crystal & system & method & remark & result \\
\hline
0.25 ML O(fcc)/Ir(111)-(2×2) & C atom (in C7H9Ru; bonded to 3 C and Ru) of the adsorbed product of the step Ru(EtCp)2 → Ru(EtCp)* + EtCp*, areal coverage of 0.98 per square nanometer & r2SCAN+rVV10 & the product may have lower forms & minimum C–C bond length 1.43 Å; longest C-C bond distance 1.50 Å; interatomic distance between bonded C and Ru atoms 2.21 Å; z coordinate relative to the highest non-hydrogen atom of the slab without adsorbate 2.9 Å \\
uncovered, distorted (100) face of TaN in its cubic phase & C atom (bonded to 2 C and 2 Co) of intact adsorbed dicobalt hexacarbonyl tert-butylacetylene, areal coverage of 0.65 per square nanometer & r2SCAN+rVV10 & the thin slab distorts; the surface is metastable, as it has a lower form; a lower magnetic state wasn't used; partly dissociated, with a bond stretched by over 18% & minimum C–C bond length 1.32 Å; longest C-C bond distance 1.51 Å; interatomic distance between bonded C and Co atoms 2.06 Å; z coordinate relative to the highest non-hydrogen atom of the slab without adsorbate 3.8 Å \\
silylated SiO$_2$ (α-cristobalite, (101) face) with 2.4 –OSi(CH₃)₃ and 2.4 residual OH per nm² & C atom (in a molecule with no bond to the surface; bonded to 3 C) of intact adsorbed benzaldehyde, areal coverage of 0.61 per square nanometer & r2SCAN+rVV10 & one of several forms of this termination; at best metastable, as a reacted form is lower & minimum C–C bond length 1.40 Å; longest C-C bond distance 1.46 Å; z coordinate relative to the highest non-hydrogen atom of the slab without adsorbate 0.0 Å \\